| compound | case | theory | remark | In 1s XPS binding energy shift (initial-state approximation) referenced to the mean of all In sites in the defect-free film [eV] | initial-state chemical shift of the In 1s XPS binding energy from the same atom's defect-free value [eV] |
|---|---|---|---|---|---|
| amorphous InGaZnO4 | In atom (bonded to 5 O; to 6 O without the defect; 2.17 Å from the defect) at an O vacancy holding one H (charge -1; as H on metal; the missing O was bonded to 3 In and 1 Ga; nearest metals In at 1.6 Å, In at 1.8 Å, In at 2.2 Å, Zn at 3.5 Å and Ga at 3.6 Å) | r2SCAN meta-GGA | not checked against measurements; a learned potential made the glass; metals trap two of the electrons, and in HSE06 such forms are almost never as stable as charge +1; without the cell's charged background, about 0.2 eV higher per unit of positive charge; with the core hole its sign may differ | 0.01 | 0.27 |